gas-phase dissociative electron attachment e⁻ + ZrMeCl3 → ZrMeCl2⁻ + Cl
functional: PBE0-D3(BJ)//ωB97X-D3(BJ)
remark: not checked against measurements; a ground state's spin is unsure
thermochemical threshold at 0 K: 4.09 eV

excess Au atom in non-crystalline Ru₃₇Ta₃₇N₂₆, initially placed in the largest voids and relaxed, averaged over sites
functional: r²SCAN
remark: not checked against measurements; a learned potential made the glass
E_sol (ref. bulk Au): 1.51 eV

gas-phase dissociation ZnEt2(NHMe2) → ZnEt(NHMe2) + C2H5
functional: PBE0-D3(BJ)//ωB97X-D3(BJ)
remark: not checked against measurements
bond dissociation energy at 0 K: 2.76 eV

freestanding Hf₀.₅Zr₀.₅O₂ membrane with (110) faces and 4 cation layers, derived from the tetragonal P42/nmc polymorph, 3.6 x 3.6 x 5.2 Å reference cell for hkl, interleaved Hf and Zr planes, top and bottom surfaces each with 2 H₂O adsorbed per 26 Å² cell
functional: r2SCAN+rVV10
remark: not checked against measurements
out-of-plane distance between metal-ion layers 1 and 2, numbered from each free surface and averaged over the two: 2.533 angstrom
out-of-plane distance between metal-ion layers 2 and 3, numbered from each free surface and averaged over the two: 2.521 angstrom

CCHCHCHCC(a) → CCHCHCHC(a) + C(a), Al₃Sc(111), Al/Sc termination
functional: RPBE//rev-vdW-DF2
remark: not checked against measurements; an adsorbed atom has sunk below the surface
reaction energy E_rxn, non-interacting separate adsorbates: -0.21 eV

reaction Ru(EtCp)2* → Ru(cyclo[C(CHCH3)CHCHCHCH])(EtCp)* + H* on Ru/Si-terminated CsCl-type RuSi(110)
functional: r2SCAN+rVV10//rev-vdW-DF2
remark: this method puts whole depositions too far uphill
reaction energy E_rxn, non-interacting separate adsorbates: 0.27 eV

amorphous SiO2 with 2.1 OSiMe3 and 2.1 OH per nm², C atom (in C2H4O2; bonded to 2 O and C, and to C of the surface) of reacted acetic acid (turned into C3H7O2 (with CH3 from the slab, on Si)), surface coverage 0.69 nm⁻²
functional: r2SCAN on r2SCAN+rVV10 geometries
remark: one small patch, and a learned potential made the glass; the surface is metastable, as it has a lower form; other products may be lower
ground-state Bader charge of C: 1.06 e
Bader charge of C with the core hole (hole charge included): -0.06 e
adsorbate's uptake of Bader electrons in response to core ionisation (overstates the charge transfer): 0.63

Al(CH₃)Cl₂* fragmentation step giving AlCl₂* + CH₃* on an W(110) slab
functional: harmonic transition-state theory on RPBE//rev-vdW-DF2
remark: a pose with a barely broken bond is lower; no saddle, as the path falls straight to the products
log10 of the reverse rate coefficient in s⁻¹ per surface site at 300 °C, for unit coverages of the reacting species: 10.9

clean Ru(0001) surface, Cl atom (in ClSi; bonded to Si) of reacted SiH3Cl (split into ClSi (on Ru) and 3 × H (on Ru)), surface coverage 0.99 nm⁻²
functional: RPBE ΔSCF on r2SCAN+rVV10 geometries
remark: its lab check passed, but had no case like this; other products may be lower
binding energy E_b of the chlorine 2p3/2 level with respect to the Fermi energy after calibration to one experimental line: 199.16 eV

a free-standing (011) film of 5 cation layers cut from polar orthorhombic (Pmn21) HfO2, indexed on a 3.4 × 5.1 × 3.8 Å cell, with 2 H2O taken up on each face per 43 Å² cell, faces named by its polarization as cut
functional: r2SCAN on r2SCAN+rVV10 geometries
remark: not checked against measurements; the film left that phase as it relaxed, and what it became depends on the search
surface excess energy per unit area relative to the parent crystal and gaseous H₂O at 0 K, averaged over both sides: -0.135 J m-2
relative energy (references: bulk monoclinic P21/c and free H₂O, 0 K): 88.5 meV per cation

amorphous Si₃₆N₂₂C₂₈H₅₄ (SiCN:H, [H] = 39 at.%), reaction Si-CH3 + H2 → Si-H + CH4 of one molecule with one Si-CH3 bond, for cleavage of one typical 1.87 Å bond between the attacked Si center with 1 H and 3 C ligands and a leaving C connected to 3 H and 1 Si at 105, 113 and 114 degrees to that bond
functional: rev-vdW-DF2 on r2SCAN+rVV10 geometries
remark: the same calculation in r2SCAN+rVV10 missed its lab check on reaction energies; the glass is a bond-switching model
overall reaction energy from the separated molecule and glass to the reacted glass and gaseous by-product (negative if exothermic): -0.22 eV

amorphous mixed oxide of indium, gallium and zinc in the atomic proportions 1:2:1, O atom (bonded to 2 In and 1 Ga; to 1 In and 2 Ga without the defect; 2.29 Å from the defect) at an O vacancy holding one H (charge +1; as H on metal; the missing O was bonded to 1 In and 2 Ga; nearest metals Ga at 1.8 Å, In at 1.9 Å, Ga at 2.2 Å, Ga at 3.6 Å and Ga at 3.7 Å)
functional: LAK on r2SCAN geometries
remark: such values missed their lab check; a learned potential made the glass; includes a lasting rearrangement of the glass
oxygen-17 quadrupolar coupling C_Q: 4.86 MHz

gaseous [B(vinyl)3]2
functional: PBE0-D3(BJ)
electric dipole moment: 0.05 D
highest occupied molecular orbital (HOMO) energy: -7.43 eV
calculated HOMO–LUMO gap: 5.34 eV
zero-point correction: 697.6 kJ mol⁻¹
standard molar entropy at 298 K: 585 J/(mol K)
harmonic frequency of the strongest IR band: 1458 1/cm

amorphous In-Ga-Zn oxide (In:Ga:Zn = 1:3:6), H atom (of a hydroxyl; nearest O at 1.028 and 1.52 Å; its O has Zn at 2.04 Å (which has 5 O), Zn at 2.09 Å (4 O), In at 2.15 Å (6 O)) at interstitial H (charge +1; as a hydroxyl; nearest metals Zn at 2.5 Å, Zn at 2.7 Å, In at 2.7 Å, Zn at 2.7 Å and Ga at 2.8 Å)
functional: HSE06 on r2SCAN geometries
remark: such values missed their lab check, which had only other elements; a learned potential made the glass; includes a lasting rearrangement of the glass
²H QCC (C_Q): 0.136 MHz
asymmetry η_Q of the quadrupole coupling tensor: 0.08

wurtzite-phase AlN (0001) layer between two grounded O-terminated IrO₂ (101) contacts, 8 cation planes thick, rutile IrO2 strained to fit the film, single domain, planes counted from the interface that the polarization points away from
functional: r2SCAN+rVV10
remark: not checked against measurements; an electrode reconstructed; an interface reacted
DOS(E_F) of cation plane 1: 0.0077 per eV per cation
DOS(E_F) of cation plane 2: 0.00051 per eV per cation
DOS(E_F) of cation plane 3: 6.5e-05 per eV per cation
DOS(E_F) of cation plane 4: 1.1e-05 per eV per cation
DOS(E_F) of cation plane 5: 2.5e-05 per eV per cation
DOS(E_F) of cation plane 6: 0.00023 per eV per cation

amorphous TiO₂ surface bearing 4.1 OH groups per nm², reaction [C4H10O3P]H* + HfCl4 → [C4H10O3P]HfCl3* + HCl at a full inhibitor layer of butylphosphonic acid (bound by BuPO3H2 + OH* → PC4H10O3* + H2O; 3.4 per nm²), less one molecule per cell,, 1.46 nm² surface unit cell, gas-phase pressure of 10 Pa
functional: transition-state theory on HSE06-D3(BJ)//r2SCAN+rVV10
remark: not checked against measurements; an unconfirmed saddle; one patch of a glass that a learned potential made; the reference layer relaxed to a lower form; the separated products may be too high; with estimated vibrations
log10 of the net rate per site in s⁻¹ at 150 °C, ignoring competing reactions: 4.1
log10 of the net rate per site in s⁻¹ at 250 °C, ignoring competing reactions: 4.1
log10 of the net rate per site in s⁻¹ at 350 °C, ignoring competing reactions: 4.1